compound; symmetry; case; method; remark; result
calcium and titanium co-doped AlN, hexagonal BN-like polymorph with planarity enforced, 8.33% and 8.33% of cation sites respectively; -; clamped to the wurtzite phase's (0001) plane at -1% biaxial strain, one quasi-random Al40Ca4Ti4N48 cell; PBEsol; not checked against measurements; energy relative to the wurtzite film 396.1 meV per formula unit
Pd2Al3; P-3m1; free-standing 3.1 nm thick (0001) film, 30 atomic layers, both faces Al-terminated and cut 1.02 Å above the next Pd layer; r²SCAN; -; "relaxed interlayer spacing (layers 1 and 2 from the top) 0.869 Å; relaxed interlayer spacing (layers 2 and 3 from the top) 0.734 Å; relaxed interlayer spacing (layers 3 and 4 from the top) 0.967 Å"